At the PBEsol level, the band of the Si-O stretch of O bonded to Hf and Si (mixed with the Hf-O stretch of O bonded to Hf and Si; motion of the slab's own bonds; one mode per cell) at the reacting site before the step O-Hf(C5H5)(NMe2)2* → O-HfH(C5H5)(NMe2)* + MeN=CH2 (earlier: HfCp(NMe2)3 binds at O-H and loses NMe2 as HNMe2) on α-cristobalite SiO2(101) slab bearing 4.9 single silanols (≡Si-OH) per square nanometer of surface (A_cell = 1.6 nm²) (remark: not checked against measurements; rough, from few k-points) shows a total in-plane IR intensity per cell (both components added) of 260 km/mol.